Relaxed structures from a DFT study of Co at the Σ9 (114)[1-10] symmetric tilt grain boundary in fcc Ir

They can include metastable forms and reference structures, such as a clean host or a free molecule. Learned potentials proposed many of the starting structures, and made any amorphous part.

A slab (1 Co and 199 Ir atoms, net moment 2.8 μB), relaxed in r2SCAN with the first 36 atoms held:
200
Lattice="10.8752 0 0 5.4376 11.5349 0 0 0 35.73" pbc="T T F"
Ir 2.04 4.224 15.573
Ir 4.759 4.224 15.573
Ir 7.477 4.224 15.573
Ir 10.196 4.224 15.573
Ir 6.118 8.422 16.151
Ir 8.837 8.422 16.151
Ir 11.555 8.422 16.151
Ir 14.274 8.422 16.151
Ir 2.04 1.862 16.715
Ir 4.759 1.862 16.715
Ir 7.477 1.862 16.715
Ir 10.196 1.862 16.715
Ir 4.759 6.303 17.214
Ir 7.477 6.303 17.214
Ir 10.196 6.303 17.214
Ir 12.915 6.303 17.214
Ir 4.759 9.906 17.844
Ir 7.477 9.906 17.844
Ir 10.196 9.906 17.844
Ir 12.915 9.906 17.844
Ir 3.399 4.138 17.882
Ir 6.118 4.138 17.882
Ir 8.837 4.138 17.882
Ir 11.555 4.138 17.882
Ir 0.68 0.536 18.513
Ir 3.399 0.536 18.513
Ir 6.118 0.536 18.513
Ir 8.837 0.536 18.513
Ir 6.118 7.629 19.012
Ir 8.837 7.629 19.012
Ir 11.555 7.629 19.012
Ir 14.274 7.629 19.012
Ir 2.04 2.655 19.575
Ir 4.759 2.655 19.575
Ir 7.477 2.655 19.575
Ir 10.196 2.655 19.575
Ir 3.454 1.834 6.502
Ir 8.785 1.834 6.502
Ir 6.119 1.853 6.507
Co 11.557 1.872 6.524
Ir 7.478 11.048 7.023
Ir 10.189 11.04 7.018
Ir 12.926 11.04 7.018
Ir 15.637 11.048 7.023
Ir 2.04 4.014 7.615
Ir 4.748 4.009 7.609
Ir 7.491 4.01 7.609
Ir 10.2 4.014 7.615
Ir 6.119 8.861 8.001
Ir 8.833 8.878 7.993
Ir 11.557 8.851 8.003
Ir 14.28 8.878 7.993
Ir 2.027 1.546 8.652
Ir 4.748 1.547 8.666
Ir 7.489 1.547 8.666
Ir 10.21 1.546 8.652
Ir 3.401 6.058 8.784
Ir 6.12 6.057 8.779
Ir 8.839 6.058 8.784
Ir 11.558 6.063 8.773
Ir 7.475 10.557 9.524
Ir 10.198 10.555 9.519
Ir 12.916 10.555 9.519
Ir 15.639 10.557 9.524
Ir 11.557 3.502 9.847
Ir 3.396 3.5 9.86
Ir 6.119 3.506 9.857
Ir 8.841 3.5 9.859
Ir 4.76 7.952 10.163
Ir 7.476 7.952 10.162
Ir 10.196 7.959 10.164
Ir 12.916 7.96 10.165
Ir 0.681 0.91 10.873
Ir 3.401 0.903 10.875
Ir 6.119 0.902 10.872
Ir 8.838 0.903 10.876
Ir 4.759 5.46 11.093
Ir 7.478 5.46 11.093
Ir 10.197 5.462 11.095
Ir 12.914 5.462 11.094
Ir 6.119 9.918 11.725
Ir 8.836 9.913 11.723
Ir 11.556 9.916 11.725
Ir 14.276 9.913 11.723
Ir 2.041 2.856 12.11
Ir 4.76 2.857 12.108
Ir 7.478 2.857 12.108
Ir 10.196 2.856 12.11
Ir 6.119 7.392 12.468
Ir 8.838 7.389 12.468
Ir 11.556 7.39 12.47
Ir 14.275 7.39 12.469
Ir 2.038 0.29 13.168
Ir 4.754 0.291 13.16
Ir 7.484 0.29 13.161
Ir 10.2 0.29 13.168
Ir 3.399 4.802 13.339
Ir 6.118 4.8 13.34
Ir 8.837 4.801 13.339
Ir 11.556 4.8 13.34
Ir 4.759 9.323 14.004
Ir 7.478 9.323 14.004
Ir 10.197 9.325 14.005
Ir 12.915 9.325 14.005
Ir 3.399 2.228 14.402
Ir 6.119 2.226 14.398
Ir 8.838 2.228 14.402
Ir 11.556 2.227 14.403
Ir 4.759 6.698 14.642
Ir 7.477 6.699 14.642
Ir 10.196 6.7 14.641
Ir 12.915 6.7 14.641
Ir 6.117 11.208 15.571
Ir 8.837 11.205 15.569
Ir 11.555 11.216 15.556
Ir 14.273 11.204 15.569
Ir 4.758 5.439 20.161
Ir 7.476 5.439 20.16
Ir 10.195 5.439 20.161
Ir 12.914 5.439 20.16
Ir 6.117 9.987 20.154
Ir 8.836 9.987 20.154
Ir 11.555 9.986 20.154
Ir 14.274 9.987 20.154
Ir 0.68 0.93 21.085
Ir 3.399 0.93 21.085
Ir 6.118 0.93 21.085
Ir 8.837 0.93 21.085
Ir 4.759 7.993 21.326
Ir 7.478 7.993 21.326
Ir 10.196 7.993 21.326
Ir 12.915 7.993 21.326
Ir 3.4 3.554 21.722
Ir 6.118 3.554 21.722
Ir 8.837 3.554 21.722
Ir 11.556 3.554 21.722
Ir 7.477 10.566 22.387
Ir 10.196 10.567 22.387
Ir 12.915 10.567 22.387
Ir 15.633 10.566 22.387
Ir 3.4 6.055 22.56
Ir 6.119 6.055 22.56
Ir 8.837 6.055 22.56
Ir 11.556 6.055 22.56
Ir 2.04 1.621 23.258
Ir 4.759 1.621 23.258
Ir 7.478 1.621 23.258
Ir 10.197 1.621 23.258
Ir 6.118 8.621 23.618
Ir 8.837 8.621 23.618
Ir 11.556 8.621 23.618
Ir 14.275 8.621 23.618
Ir 2.04 4.145 24.004
Ir 4.759 4.145 24.004
Ir 7.478 4.145 24.004
Ir 10.197 4.145 24.004
Ir 6.118 11.227 24.632
Ir 8.837 11.227 24.632
Ir 11.555 11.227 24.632
Ir 14.274 11.227 24.632
Ir 4.76 6.668 24.853
Ir 7.478 6.668 24.853
Ir 10.197 6.668 24.853
Ir 12.916 6.668 24.853
Ir 3.399 2.189 25.564
Ir 6.118 2.189 25.564
Ir 8.837 2.189 25.564
Ir 11.556 2.189 25.564
Ir 4.759 9.273 25.868
Ir 7.478 9.273 25.868
Ir 10.197 9.273 25.868
Ir 12.916 9.273 25.868
Ir 3.401 4.786 26.21
Ir 6.119 4.786 26.21
Ir 8.838 4.786 26.21
Ir 11.557 4.786 26.21
Ir 2.042 0.29 26.946
Ir 4.761 0.29 26.946
Ir 7.479 0.29 26.946
Ir 10.198 0.29 26.946
Ir 6.119 7.313 27.065
Ir 8.837 7.313 27.065
Ir 11.556 7.313 27.065
Ir 14.275 7.313 27.065
Ir 2.041 3.092 27.73
Ir 4.76 3.092 27.73
Ir 7.479 3.092 27.73
Ir 10.197 3.092 27.73
Ir 6.119 9.776 28.119
Ir 8.838 9.776 28.119
Ir 11.557 9.776 28.119
Ir 14.276 9.776 28.119
Ir 3.401 5.277 28.711
Ir 6.12 5.277 28.711
Ir 8.839 5.277 28.711
Ir 11.558 5.277 28.711
Ir 4.76 7.607 29.228
Ir 7.479 7.607 29.228
Ir 10.197 7.607 29.228
Ir 12.916 7.607 29.228

A slab (1 Co and 200 Ir atoms, net moment 2.7 μB), relaxed in r2SCAN with the first 36 atoms held:
201
Lattice="10.8752 0 0 5.4376 11.5349 0 0 0 35.73" pbc="T T F"
Ir 2.04 4.224 15.573
Ir 4.759 4.224 15.573
Ir 7.477 4.224 15.573
Ir 10.196 4.224 15.573
Ir 6.118 8.422 16.151
Ir 8.837 8.422 16.151
Ir 11.555 8.422 16.151
Ir 14.274 8.422 16.151
Ir 2.04 1.862 16.715
Ir 4.759 1.862 16.715
Ir 7.477 1.862 16.715
Ir 10.196 1.862 16.715
Ir 4.759 6.303 17.214
Ir 7.477 6.303 17.214
Ir 10.196 6.303 17.214
Ir 12.915 6.303 17.214
Ir 4.759 9.906 17.844
Ir 7.477 9.906 17.844
Ir 10.196 9.906 17.844
Ir 12.915 9.906 17.844
Ir 3.399 4.138 17.882
Ir 6.118 4.138 17.882
Ir 8.837 4.138 17.882
Ir 11.555 4.138 17.882
Ir 0.68 0.536 18.513
Ir 3.399 0.536 18.513
Ir 6.118 0.536 18.513
Ir 8.837 0.536 18.513
Ir 6.118 7.629 19.012
Ir 8.837 7.629 19.012
Ir 11.555 7.629 19.012
Ir 14.274 7.629 19.012
Ir 2.04 2.655 19.575
Ir 4.759 2.655 19.575
Ir 7.477 2.655 19.575
Ir 10.196 2.655 19.575
Ir 3.401 1.842 6.499
Ir 6.12 1.842 6.499
Ir 8.838 1.842 6.499
Ir 11.557 1.842 6.499
Ir 7.48 11.047 7.015
Ir 10.199 11.047 7.016
Ir 12.918 11.047 7.015
Ir 15.636 11.047 7.016
Ir 2.041 4.011 7.608
Ir 4.76 4.011 7.608
Ir 7.479 4.011 7.608
Ir 10.198 4.011 7.608
Ir 6.119 8.862 7.997
Ir 8.838 8.862 7.997
Ir 11.557 8.862 7.997
Ir 14.276 8.862 7.997
Ir 2.041 1.548 8.662
Ir 4.759 1.548 8.662
Ir 7.478 1.548 8.662
Ir 10.197 1.548 8.662
Ir 3.401 6.06 8.78
Ir 6.12 6.06 8.78
Ir 8.839 6.06 8.78
Ir 11.558 6.06 8.78
Ir 7.479 10.556 9.517
Ir 10.198 10.556 9.517
Ir 12.917 10.556 9.517
Ir 15.635 10.556 9.517
Ir 3.4 3.507 9.859
Ir 6.119 3.507 9.859
Ir 8.838 3.507 9.859
Ir 11.556 3.507 9.859
Ir 4.759 7.958 10.163
Ir 7.478 7.958 10.163
Ir 10.196 7.958 10.163
Ir 12.915 7.958 10.163
Ir 0.681 0.902 10.874
Ir 3.4 0.902 10.874
Ir 6.119 0.902 10.874
Ir 8.838 0.902 10.874
Ir 4.759 5.462 11.094
Ir 7.477 5.462 11.094
Ir 10.196 5.462 11.094
Ir 12.915 5.462 11.094
Ir 6.119 9.915 11.723
Ir 8.837 9.915 11.723
Ir 11.556 9.915 11.723
Ir 14.275 9.915 11.723
Ir 2.041 2.855 12.109
Ir 4.759 2.855 12.108
Ir 7.478 2.855 12.108
Ir 10.197 2.856 12.108
Ir 6.119 7.391 12.469
Ir 8.837 7.391 12.469
Ir 11.556 7.39 12.469
Ir 14.275 7.391 12.469
Ir 2.041 0.29 13.167
Ir 4.76 0.29 13.168
Ir 7.478 0.29 13.168
Ir 10.197 0.29 13.167
Ir 3.399 4.801 13.339
Ir 6.118 4.801 13.339
Ir 8.837 4.801 13.339
Ir 11.556 4.801 13.339
Ir 4.759 9.324 14.005
Ir 7.478 9.324 14.005
Ir 10.197 9.324 14.005
Ir 12.916 9.324 14.005
Ir 3.4 2.228 14.401
Ir 6.118 2.228 14.401
Ir 8.837 2.228 14.401
Ir 11.556 2.228 14.402
Ir 4.759 6.699 14.641
Ir 7.478 6.699 14.641
Ir 10.196 6.699 14.641
Ir 12.915 6.699 14.641
Ir 6.117 11.208 15.566
Ir 8.836 11.208 15.566
Ir 11.555 11.209 15.566
Ir 14.274 11.208 15.566
Ir 4.758 5.442 20.161
Ir 7.477 5.442 20.162
Ir 10.195 5.438 20.161
Ir 12.915 5.438 20.161
Ir 6.118 9.986 20.153
Ir 8.834 9.986 20.153
Ir 11.555 9.986 20.151
Ir 14.276 9.986 20.153
Ir 0.68 0.929 21.084
Ir 3.402 0.93 21.084
Ir 6.118 0.932 21.085
Ir 8.834 0.93 21.084
Ir 4.759 7.995 21.329
Ir 7.477 7.995 21.329
Ir 10.195 7.992 21.329
Ir 12.917 7.992 21.329
Ir 3.4 3.555 21.722
Ir 6.118 3.559 21.719
Ir 8.837 3.555 21.722
Ir 11.556 3.555 21.723
Ir 7.479 10.565 22.384
Ir 10.203 10.562 22.375
Ir 12.908 10.562 22.376
Ir 15.632 10.565 22.384
Ir 3.401 6.055 22.562
Ir 6.119 6.057 22.56
Ir 8.837 6.054 22.563
Ir 11.556 6.055 22.562
Ir 2.04 1.619 23.258
Ir 4.758 1.622 23.257
Ir 7.479 1.622 23.257
Ir 10.198 1.619 23.258
Ir 6.118 8.623 23.628
Ir 8.84 8.626 23.626
Ir 11.556 8.617 23.618
Ir 14.272 8.626 23.626
Ir 2.039 4.142 24.014
Ir 4.758 4.146 24.008
Ir 7.479 4.146 24.008
Ir 10.198 4.142 24.013
Ir 6.118 11.225 24.621
Ir 8.842 11.225 24.617
Ir 11.556 11.227 24.627
Ir 14.27 11.224 24.617
Ir 4.765 6.673 24.85
Ir 7.473 6.674 24.85
Ir 10.196 6.664 24.855
Ir 12.917 6.663 24.855
Ir 11.556 2.201 25.539
Ir 3.401 2.197 25.558
Ir 6.118 2.197 25.566
Ir 8.835 2.197 25.558
Ir 4.762 9.29 25.884
Ir 7.476 9.29 25.884
Ir 10.197 9.274 25.873
Ir 12.916 9.274 25.873
Ir 3.397 4.793 26.213
Ir 6.119 4.781 26.214
Ir 8.842 4.793 26.213
Ir 11.557 4.78 26.229
Ir 4.767 0.289 26.931
Ir 7.473 0.289 26.931
Ir 2.092 0.286 26.954
Ir 10.148 0.286 26.953
Ir 6.119 7.327 27.065
Ir 8.832 7.314 27.062
Ir 11.556 7.312 27.063
Ir 14.281 7.314 27.062
Ir 4.762 3.095 27.733
Ir 7.477 3.094 27.733
Ir 2.042 3.054 27.769
Ir 10.197 3.054 27.77
Ir 8.851 9.765 28.136
Ir 11.557 9.773 28.125
Ir 14.263 9.765 28.136
Ir 6.119 9.839 28.161
Ir 3.4 5.278 28.712
Ir 6.12 5.29 28.711
Ir 8.84 5.278 28.712
Ir 11.558 5.285 28.72
Co 0.682 1.114 28.794
Ir 4.762 7.609 29.227
Ir 7.477 7.61 29.227
Ir 10.2 7.607 29.229
Ir 12.914 7.607 29.228
